{"compound": "ordered Ga0.75Al0.25N", "space_group": "Cm", "system": "+3% [001] uniaxial strain, lateral dimensions fixed", "method": "GFN1-xTB (tight binding)", "strain-induced change in total energy [meV per atom]": 6.010, "uniaxial stress (+ tensile, − compressive) [GPa]": 4.893}